B2GP-PLYP-D3(BJ)//ωB97X-D3(BJ) gives gaseous V(SH) (name: (sulfanyl)vanadium) (remark: not checked against measurements; not a one-electron transition, so may not be a spectrum's first strong band) a vertical electron affinity of 0.98 eV and an anion vertical detachment energy of 1.12 eV.